Calculated properties

a-In–Ga–Zn–O with cation ratio In:Ga:Zn = 3:1:1, O atom (bonded to 1 In and 2 Ga; 3.19 Å from the defect) at an O vacancy holding one H (charge -1; as H on metal; the missing O was bonded to 3 In and 1 Ga; nearest metals Ga at 1.7 Å, In at 2.4 Å, In at 2.6 Å, In at 2.9 Å and In at 3.4 Å) | r²SCAN (remark: such values missed their lab check; a learned potential made the glass; it may ionize in a larger cell; metals trap two of the electrons, and in HSE06 such forms are almost never as stable as charge +1; includes a lasting rearrangement of the glass) | quadrupole coupling C_Q of ¹⁷O: 5.01 MHz | field-gradient asymmetry η: 0.43
gas-phase DEA reaction SiClBrI + e⁻ → SiBrI⁻ + Cl | ωB97M-V//ωB97X-D3(BJ) (remark: not checked against measurements) | thermochemical threshold energy at 0 K: 1.28 eV
the gas-phase dissociation Ta(NEt2) → Ta + NEt2 | r²SCAN-D4//ωB97X-D3(BJ) (remark: not checked against measurements; an atom's spin-orbit lowering may be too small) | bond dissociation energy at 0 K: 3.65 eV
amorphous WO₃ with an OH density of 4.1 nm⁻², as a model of native W oxide, reaction O-H* + Hf(NMe2)4 → O-Hf(NMe2)3* + HNMe2 (Hf(NMe2)4 = tetrakis(dimethylamido)hafnium) at a full inhibitor layer of acetic acid (bound by AcOH + OH* → C2H3O2* + H2O; 3.4 per nm²), less one molecule per cell,, supercell area 1.46 nm², p_gas = 10 Pa | transition-state theory on optB88-vdW//r²SCAN+rVV10 (remark: not checked against measurements; from a constrained structure, not a true saddle; its electronic state is in doubt; may be too low, as electrons probably enter the slab's coarsely sampled conduction band; one patch of a glass that a learned potential made; the constraint may raise the top; with estimated vibrations) | log10 of the net rate per site in s⁻¹, ignoring competing reactions (150 °C): 3.9 | log10 of the net rate per site in s⁻¹, ignoring competing reactions (250 °C): 3.2 | log10 of the net rate per site in s⁻¹, ignoring competing reactions (350 °C): 1.9
zincblende GaP, Sb substituting for Ga (Sb_Ga), neutral charge state | r²SCAN + T-matrix (remark: not checked against measurements; its structure depends on the supercell's size) | resonant phonon-scattering frequency: 1.1 THz
clean Co(0001) surface, Si atom (in H5NSi3; bonded to H and N, and to 3 Co of the surface) of reacted trisilylamine (split into H8NSi3 (on Co) and H (on Co)), surface coverage 1.19 nm⁻² | r²SCAN ΔSCF on r²SCAN+rVV10 geometries (remark: not checked against measurements; other products may be lower) | core-level Si 2p3/2 binding-energy shift (relative to Si bonded to 3 H and N in gaseous SiH3(NSi2H6), after adding the adsorbate-free surface's work function): -1.75 eV | initial-state part of the Si 2p3/2 shift (relative to Si bonded to 3 H and N in gaseous SiH3(NSi2H6), after adding the adsorbate-free surface's work function): 1.32 eV | final-state (screening) part of the Si 2p3/2 shift (relative to Si bonded to 3 H and N in gaseous SiH3(NSi2H6), after adding the adsorbate-free surface's work function): -3.07 eV
CH₃NH* ⟶ CH₃* + NH* dissociation on the mixed Ru/Si-terminated (110) facet of RuSi (CsCl type) | RPBE//rev-vdW-DF2 | activation barrier from the adsorbed reactant: 1.93 eV
Mg-substituted polar orthorhombic HfO₂ with Mg on 6.25% of cation sites and 3.12% of the O sites vacant to compensate it, (001) epitaxial film, 0% biaxial strain, alloy modeled by one Hf₃₀Mg₂O₆₂ SQS | r²SCAN (remark: not checked against measurements) | lattice constant a: 5.220 Å | lattice constant b: 5.035 Å | lattice constant c: 5.074 Å
S_O defect in a free-standing SnO monolayer | HSE (remark: the defect holds the carrier little better than the perfect sheet does; the same atoms are lower as another defect; a charge is only barely stable; such values missed their lab check) | transition level above valence band (+2/+1): -0.25 eV | transition level below conduction band (+2/+1): 4.24 eV | transition level relative to the vacuum level (+2/+1): -6.35 eV
amorphous oxide of In and Ga in the atomic ratio 3:1, O atom (bonded to 2 In and 1 Ga; 3.47 Å from the defect) at interstitial H (charge -1; as H on metal; nearest metals In at 1.8 Å, In at 2.0 Å, Ga at 2.8 Å, In at 3.0 Å and Ga at 3.7 Å) | HSE06 on r²SCAN geometries (remark: such values missed their lab check; a learned potential made the glass; usually not the lowest form at this charge) | quadrupole coupling C_Q of ¹⁷O: 5.88 MHz
substitutional hydrogen on an oxygen site, H_O, in amorphous indium gallium zinc oxide (In:Ga:Zn = 1:4:1), charge -1, H coordinated by 2 Ga (1.64 Å, 1.92 Å), nearest-neighbour O of H at 2.30 Å | r²SCAN (remark: a learned potential made the glass; this method's wavenumbers just missed their lab check) | highest harmonic wavenumber of H: 1593 cm-1 | Bader charge of H: -0.49 e
product complex of the gas-phase reaction Si(CH3)3(NHSi(CH3)3) + Si(OH)(OSiH3)3 → Si(OH)(CH3)3 + Si(CH3)3(NHSi(OSiH3)3), singlet; second reactant: a molecular model of a lone silanol; surface modeled: silica | PW6B95-D3(BJ)//ωB97X-D3(BJ) (remark: not checked against measurements) | enthalpy at 298 K relative to the separated reactants: -48.0 kJ/mol